According to vdW-DF3-opt2, YRu4As12 (space group Im-3, #204) has an electronic density of states near the Fermi level (within about 0.4 eV) of 0.405 states/eV per atom.
At the r²SCAN level, Mg2Zn3SSe4 (space group R3m) shows a hole effective mass (harmonic mean over directions) of 0.436 mₑ.
According to HSE06, a neutral platinum monovacancy (4-fold site) in BaPt2As2 (space group I4/mmm, #139) (supercell size: 30 atoms) has an electronic density of states near the Fermi level (within about 0.4 eV) of 0.267 states/eV per atom.
At the r²SCAN level, W2Pd (space group P4/nmm) shows a computed E_gap of 0.00 eV.